r2SCAN meta-GGA predicts that Y₂HfS₅ (space group Pnma) (at a temperature of 600 K) has a 50% quantile of the κL-weighted phonon frequency distribution of 47 cm^-1 and a 90% quantile of the κL-weighted phonon frequency distribution of 131 cm^-1.
r2SCAN+U predicts that Mg₂MnF₆ (space group P-31m) (at a temperature of 600 K) has a phonon frequency below which 50% of the heat is carried for a grain size of 100 nm of 100 cm^-1 and a phonon frequency below which 90% of the heat is carried for a grain size of 100 nm of 276 cm^-1.
HSE06 hybrid DFT predicts that Sr₄Nb₂O₉ (space group P6₃/m) has an electronic dielectric constant of 3.39, a real part of the refractive index of 1.84, a Δn of 0.106, a sub-bandgap reflectance of 0.088 and an αel of 24.9 Å³ per formula unit.
r2SCAN meta-GGA predicts that beta-Ga₂Se₃ (space group Cc) (at a temperature of 600 K) has a cubic anharmonic force as a percentage of the harmonic force at classical thermal displacements of 25, a percentage share of four-phonon interactions in the scattering of heat-conducting phonons of 16 and a percentage of κ_lat carried by phonon coherences of 5.
r2SCAN meta-GGA gives Zr₃WN₆ (space group Cmc2₁) (at a temperature of 300 K) a median free path ℓ of the phonons that carry heat of 45 nm, a median phonon group velocity (heat-carrying modes) of 3.2 km/s and a thermal-conductivity-weighted median phonon lifetime of 12 ps.
r2SCAN meta-GGA predicts that Cu₂ZnHfS₄ (space group I-42m) has an electronic dielectric constant of 7.48, an ionic dielectric constant of 2.58, a real part of the refractive index of 2.73, a Δn of 0.086, a sub-bandgap reflectance of 0.216 and an αel of 25.7 Å³ per formula unit.
r2SCAN+rVV10 gives YSb₃S₆ (space group P2₁/m) (at a temperature of 300 K) a median phonon group velocity (heat-carrying modes, minimum-κ direction) of 1.5 km/s and a median lifetime of heat-carrying phonons along the direction of lowest thermal conductivity of 36 ps.
r2SCAN and r2SCAN+rVV10 predicts that CsPrZnTe₃ (space group Cmcm) has a static dielectric constant κ of 12.